DFT results

crystal  symmetry  system  method  remark  result
AlBi2ScO6  R3, rhombohedral  -  DFT-PBE  doubtful  hole conductivity effective mass (directional harmonic mean) 2.040 m_0
RhCo3  R-3m, rhombohedral  -  MACE-MPA-0 (machine-learned potential)  -  formation enthalpy 0.08 eV per atom
Fe4PbSi3  R3  -  DFT-PBE  -  DOS near E_F (about ±0.2 eV) 0.831 states/eV per atom; spin polarisation of the electronic states near the Fermi level -75.51 %; largest single-site spin moment (m_max) 1.522 μ_B
Mg2Cd2CaZnS6  Cm  -  DFT-PBEsol  -  isotropic shear modulus μ (Hill approximation) 14.14 GPa; Young's modulus (Voigt–Reuss–Hill average) 39.16 GPa; Hill-averaged Poisson ratio 0.385; polycrystalline longitudinal elastic wave velocity v_l 4.776 km s⁻¹; polycrystalline transverse sound velocity 2.064 km s⁻¹
Ti2SiGe  C2/m  +2% biaxial strain in the (001) plane  PET-MAD-S 1.6 (machine-learned potential)  -  atomic volume 15.5 Å3/atom
ordered In0.25Al0.75P0.5As0.5  R3m, rhombohedral  (0001)-plane biaxial strain: -1.5%  GFN1-xTB (tight binding)  -  strain energy 4.236 meV per atom; ⟨σ_∥⟩ (tension positive) -2.029 GPa
AgAuTe4  P2/c, monoclinic  uniaxial strain ∥ [010]: +1.5%, transverse dimensions constant  PET-OMAD-S+D3(BJ) (machine-learned potential)  doubtful: it relaxed to a cell whose proportions differ from the given one's by over 8%  lowest zone-centre optic mode frequency (negative when imaginary) 39.59 cm-1
Co6Ru  Cmcm, orthorhombic  -  DFT-PBEsol  -  formation enthalpy 0.36 eV per atom